Simulation summary

Ag2 Ge1 Hg1 Se2 Te2 (C2) / r2SCANh / theoretical band gap 0.5 eV
GeSi2 (P-3m1), at 2 GPa / GLLB-SC / theoretical band gap 0.9 eV
Mg1 O3 Pd2 (C2/m), cell parameters taken from MgNi2O3 / HSE06 / theoretical band gap 0.0 eV
Al5 As4 Sb1 (R3m) / HSE06 / theoretical band gap 1.2 eV
Br2 Fr1 Tl1 (R-3m) / HSE06 / theoretical band gap 4.0 eV
BaPt2As (I-42d), -3% uniaxial strain along [110] / optB88-vdW / theoretical band gap 0.0 eV
SrIrNiP2 (I-4m2) / PBEsol / theoretical band gap 0.0 eV
Ag1 Au1 In2 Zr8 (C2/m), under biaxial strain of +2% in the (001) plane / optB88-vdW / theoretical band gap 0.0 eV
Ga1 In1 N1 Sb1 (P4/nmm) / HISS / theoretical band gap 0.0 eV
Sr3Ga2As4 (C2/m), on the lattice of Sr3In2As4 / HSE06 (remark: doubtful) / theoretical band gap 0.5 eV
Ag1 Al7 (Cmmm), cell parameters taken from CuAl7 / HSE06 / theoretical band gap 0.0 eV
Ba2 Hf1 O6 Zr1 (Fm-3m), at a pressure of 20 GPa / HSE06 / theoretical band gap 5.1 eV
Fe2 Pd1 Pt1 (P4/mmm), under biaxial strain of +0.8% in the (001) plane / PBEsol+DMFT / theoretical band gap 0.0 eV
AgCuIn2Te4 (I-42m), +2% biaxial strain in the (001) plane / HSE06 / theoretical band gap 0.6 eV
Al5 As2 P2 Sb1 (R3m), at a pressure of 1.5 GPa / PBE0 / theoretical band gap 1.5 eV
FrScSe2 (P63/mmc) / DD-PBE0 / theoretical band gap 2.4 eV